Simulation summary

crystal  case  method  remark  result
Ti substituting for Al at the metastable form of the coincidence interface of RuAl(110) with O-terminated α-quartz SiO2(0001)  one solute per 1.26 nm² of interface, lattice-matched at 10:6 surface cells with a 0° twist, mismatch strain of 1.1% and -1% taken up by SiO₂  DFT-PBEsol  the same calculation in r2SCAN missed its lab check; an idealized interface, with no sites tried inside the SiO2; the partner has distorted; the clean interface may be only metastable; the interface was relaxed in a higher electronic state; the conductor would break within itself first; the fracture surfaces are metastable; the bare oxygen-rich face may have a lower form  change in Griffith work of interfacial separation per solute atom (Rice-Wang, negative if embrittling), solute on the RuAl fracture surface 0.07 eV
gas-phase dissociation EtCOMe → CH3CH2C(O)CH2 + H  parent molecule: 2-butanone  PBE0-D3(BJ)//ωB97X-D3(BJ)  not checked against measurements  D_0 3.93 eV
gas-phase dissociation Si(nPr) → Si + nPr  -  r²SCAN-D4//ωB97X-D3(BJ)  not checked against measurements  D_0 2.65 eV
α-aluminium oxide  Pd interstitial (Pdᵢ)  DFT-HSE06  a lower state may be missing; the guest may have taken a host atom's site; less sure for a partly filled d or f shell; the host's gap may be too narrow; this method missed its lab check  (4+/3+) charge transition level above the VBM 1.53 eV; (4+/3+) charge transition level below the CBM 6.58 eV; (3+/2+) charge transition level above the VBM 2.48 eV; (3+/2+) charge transition level below the CBM 5.63 eV
gaseous (3-aminopropyl)triethoxysilane (APTES)  Si atom (bonded to 3 O and C), free molecule  r²SCAN+rVV10  -  minimum bond distance r_min(Si–O) 1.63 Å; longest Si-O bond distance 1.64 Å; r(Si-C) 1.86 Å
GaF₃(01-12), fivefold site  ligand transfer F* + SiHCl(CH3)2 → Cl* + SiHF(CH3)2, which hands Cl to a top Ga atom (originally bonded to 5 F), 2.01 nm² supercell  rev-vdW-DF2//r²SCAN+rVV10  not checked against measurements  E_ads before reaction (negative = bound) -0.97 eV; ΔE_rxn (separated reactants → adsorbed products, before desorption) -1.13 eV
free pair of neutral krypton and rhenium atoms  lowest electronic state found, relative to the separated-atom limit  scalar-relativistic Hartree-Fock  not checked against measurements  energy relative to the separated atoms at R = 0.35 Å 9194.4 eV; energy relative to the separated atoms at R = 0.4 Å 6308.7 eV; energy relative to the separated atoms at R = 0.45 Å 4455.8 eV; energy relative to the separated atoms at R = 0.5 Å 3184.5 eV; energy relative to the separated atoms at R = 0.6 Å 1669.4 eV; energy relative to the separated atoms at R = 0.7 Å 946.3 eV
CH₂NH* → CH₂* + NH* step on the Si-terminated PtSi(011) surface, indexed with b < a < c  -  harmonic transition-state theory on r²SCAN+rVV10//rev-vdW-DF2  the same calculation in rev-vdW-DF2 missed its lab check on barriers  lg(k_fwd/s⁻¹) at 200 °C -2.7; lg(k_fwd/s⁻¹) at 300 °C 0.3; lg(k_fwd/s⁻¹) at 400 °C 2.4; common logarithm of the reaction probability per molecule striking the surface from the gas at 300 °C 0.0
gaseous imidazole  N atom (bonded to H and 2 C), isolated molecule  r²SCAN on r²SCAN+rVV10 geometries  -  N Bader charge (ground state) -1.36 e; Q_Bader of N (final state, incl. core-hole charge) -1.23 e
Ru(0001), with a quarter layer of O in hcp hollows (2×2)  surface Ru atom (bonded to H and 9 Ru, and to Si of the adsorbate; 1.2 Å below the adsorbate-free surface's top heavy atom) beside reacted SiH2Cl2 (split into ClHSi (on O and Ru), H (on Ru) and Cl (on Ru)), coverage 0.99 per nm²  PBEsol ΔSCF on r²SCAN+rVV10 geometries  its lab check passed, but had no case like this; other products may be lower  Ru 3d5/2 core-level binding energy (CLBE, Fermi-level reference, aligned to one measured peak) 279.73 eV; ΔEB(Ru 3d5/2) relative to the substrate line -0.27 eV
interstitial H in amorphous In-Ga-Zn oxide (In:Ga:Zn = 5:1:3)  168-atom sample no. 3  HISS  a learned potential made the glass; not checked against measurements  thermodynamic transition level (+1/-1) below EC (most favorable site per charge state, only hydride configurations at q = -1) -0.97 eV; (+1/-1) charge transition level below the conduction band minimum, between the most stable site of each charge state -0.84 eV
amorphous In-Ga-Zn-O (In:Ga:Zn = 3:1:2)  Ga atom (bonded to 4 O; 3.50 Å from the defect) at an O vacancy holding one H (charge +1; as H on metal; the missing O was bonded to 2 In and 1 Ga; nearest metals Ga at 1.8 Å, In at 2.2 Å, In at 2.4 Å, Ga at 3.4 Å and Zn at 3.5 Å)  DFT-r2SCAN  such values missed their lab check; a learned potential made the glass; the sign means little, as η is near 1  ⁷¹Ga QCC (C_Q) -11.3 MHz; electric-field-gradient (EFG) asymmetry η 0.92
germanium (Ge)  Bi–vacancy defect pair (BiGe–VGe), μ_tot(q = -1) = 2 μB, μ_tot(q = -2) = 1 μB  DFT-HSE06  the spin is unsure; depends on the cell's size; such energies were too low in their lab check  Eem for electron capture at q = -1 (vertical, if radiative) 0.36 eV; optical ionization energy (vertical) for electron detrapping from charge -2 0.46 eV; vertical luminescence energy for valence-band hole capture, initial defect charge -2 0.33 eV; vertical absorption energy for exciting a valence band electron to the defect at charge -1 0.43 eV
β-Si₃N₄ (0001) with surface densities of 6.0 nm⁻² for NH₂ and 6.0 nm⁻² for NH  C atom (in C2H11AlHfN3; bonded to 3 H and Al; C-Al 2.00 Å) of the adsorbed product of the step Hf-N-H* + AlMe3 → Hf-N-AlMe2* + CH4 (earlier: HfCl4 binds at N-H and loses Cl as HCl, then NH3 replaces the grafted group's Cl with NH2, releasing HCl (three times)), adsorption density 0.67 nm⁻²  r²SCAN on r²SCAN+rVV10 geometries  the product may have lower forms  C Bader charge (ground state) -0.68 e; Q_Bader of C (final state, incl. core-hole charge) -1.30 e; screening electrons gained by the adsorbate with the core hole (Bader count, which overstates charge transfer) 0.11
B substituting for Si at the (112)[1-10] symmetric tilt grain boundary in C11b MoSi2  one solute atom per 0.82 nm²  RPBE  not checked against measurements  change in Griffith work of interfacial separation per solute atom (Rice-Wang, negative if embrittling), solute at the energetically preferred site on either fracture surface 0.71 eV
trimethylaluminium on clean Re(0001)  adsorbed without dissociation, 0.95/nm²  r²SCAN+rVV10  some Bader basins are ill defined  adsorbate charge state from Bader charge analysis (net charge, electron gain negative) 0.27 e
vacant O site in amorphous In–Ga oxide (In:Ga = 1:5)  180-atom cell, configuration 8  HSE06 (relaxed in HSE06)  a learned potential made the glass; not checked against measurements  long-range diffusion barrier relative to the most stable site, q = +2 1.58 eV
polycrystalline fcc Rh metallization line with a 1 nm insulating liner  trench twice as deep as wide, 295 K, diffuse walls, no grain boundaries  LAK + a Boltzmann-Landauer line model  not checked against measurements; some of the line model's inputs missed their lab checks; the functionals differ widely on the bulk resistivity  resistance per length, 12 nm wide trench 353 Ω/μm
Si(100)-(2×1), with one H on each dimer atom  etch step (*Si)2(*SiH)SiF + HF(g) → (*Si)(*SiH)SiF2 + *SiH (HF breaking the Si-Si back bond; doped with As; As in place of a subsurface Si, two bonds from the site), 1.18 nm² cell  r²SCAN+rVV10  this method missed its lab check on barriers; a lower path may exist; a state is metallic, and so sensitive to the k-mesh; for very heavy doping, and the dopant's effect is uncertain by about 0.1 eV  reaction barrier measured from the adsorbed initial state 1.59 eV; ΔETS vs. isolated reactants 1.20 eV; reverse activation energy 1.96 eV
amorphous MoO3 with 4.1 OH per nm² (a model of molybdenum's native oxide)  reaction OH* + Hacac → acac* + H2O (Hacac = acetylacetone (enol)), 1.46 nm² cell, gas at 10 Pa  transition-state theory on optB88-vdW//r²SCAN+rVV10  r2SCAN+rVV10 missed its lab check on sticking probabilities; one patch of a glass that a learned potential made  log10 of the fraction of impinging molecules that react at 250 °C -0.2
freestanding (0001)-oriented film of wurtzite ZnO (P63mc, 4 cation layers thick)  2 by 2 cell, the positive face taking up 2 F⁻ and the negative face the same number of H⁺ for every 36 Å²  one-shot HSE06 on r²SCAN+rVV10 orbitals and geometries  not checked against measurements  surface energy (mean of both faces, relative to the crystal and free HF at 0 K) 0.27 J/m^2; E − E(bulk P63mc wurtzite + free HF) at 0 K 75.7 meV per cation
reaction Al(EtCp)I* → Al(EtCp)* + I* on Al/Ni-terminated NiAl(110)  -  RPBE//rev-vdW-DF2  this method puts whole depositions too far uphill  reaction energy for separately adsorbed reactants and products -0.70 eV
gallium mononitride (GaN)  Mg–vacancy defect pair (MgGa–VN), defect charge of 0  DFT-r2SCAN  the vacancy's electrons may be shared out unevenly  Bader charge of one Ga atom 2.4 Å from the defect center 1.16 e; Ga Bader charge (mean of 2 atoms, 2.5 Å from defect centre) 1.17 e; N Bader charge (mean of 3 atoms, 2.5 Å from defect centre) -1.74 e; N Bader charge (mean of 5 atoms, 3.3 Å from defect centre) -1.60 e; Ga Bader charge (mean of 3 atoms, 4.0 Å from defect centre) 1.61 e; N Bader charge (mean of 2 atoms, 4.1 Å from defect centre) -1.61 e
amorphous In₂O₃ (a-In₂O₃)  O atom (bonded to 4 In; 2.40 Å from the defect) at interstitial H (charge -1; as H on metal; nearest metals In at 1.9 Å, In at 1.9 Å, In at 2.7 Å, In at 2.7 Å and In at 3.4 Å)  LAK on r²SCAN geometries  such values missed their lab check; a learned potential made the glass; usually not the lowest form at this charge; includes a lasting rearrangement of the glass  ¹⁷O quadrupole coupling constant (C_Q) -1.41 MHz